Crystal	Space group	Case	Method	Remark	Result	lab value
BaO6PbRu2	#132	-	DFT (PBEsol)	-	crystal density 8.633 g/cm3; mean nearest-neighbour distance 2.114 Å; a-axis length 5.590 Å; cell length c 7.912 Å	-
Co2Cu4PdPt	#99	+0.75% (001) biaxial strain	DFT (PBE)	-	total magnetic moment per atom 0.48 μB per atom	-
MnTe4V	#187	-	rev-vdW-DF2	-	atomic volume 25.0 Å³/atom	-
S4Se4Sn3Zr	#164	-	PET-OMAD-S+D3(BJ) (machine-learned potential)	without LO-TO splitting	highest-frequency Γ mode without LO–TO splitting 331 cm⁻¹	-
MgO6Sn5	#99	+1.6% (001) biaxial strain	r2SCAN+D3(BJ)	-	out-of-plane strain ε_⊥ for the (001) orientation -1.485 %	-
cubic perovskite CsCdF3	Pm-3m	+1.2% uniaxial strain along [001]	GLLB-SC	doubtful	hole effective mass (harmonic mean over directions) 1.019 m0	-
GaSb-I	-	-	DFT (r2SCAN)	doubtful: it includes the strain energy of another functional's geometry	formation energy per atom -0.23 eV/atom	formation enthalpy -41.8 kJ/mol, or -0.217 eV/atom (298 K)
Fe6In3LiSb3	#187	-	DFT (PBEsol)	-	electronic DOS in a window of about ±0.4 eV centered on the Fermi energy 0.827 states/eV per atom; spin polarization ratio near the Fermi energy -36.48 %; maximum local spin moment 1.983 Bohr magnetons	-
CSiTaV	#160	+2% uniaxial deformation along [0001], cell otherwise fixed	DFT (LDA)	-	electronic DOS in a window of about ±0.2 eV centered on the Fermi energy 0.882 states/eV per atom; mean magnitude of the group velocity on the Fermi surface 3.501 10⁵ m/s; E_strain 4.353 meV atom⁻¹; tension-positive uniaxial stress 5.790 GPa	-
AlAsGa5P5	#8	-	DFT (LDA)	-	smallest first-neighbour distance of arsenic 2.321 Å; longest As bond length in the first coordination shell 2.436 Å	-
AgAlLi2	#216	-	DFT (PBEsol)	-	bulk elastic modulus 56 GPa	-
MoS6Sn2	#12	+2% uniaxial deformation along [100], cell otherwise fixed	rev-vdW-DF2	-	electronic DOS in a window of about ±0.2 eV centered on the Fermi energy 0.457 states/eV per atom; spin polarization ratio near the Fermi energy 37.35 %; maximum local spin moment 0.489 Bohr magnetons; E_strain 3.344 meV atom⁻¹; tension-positive uniaxial stress 2.635 GPa	-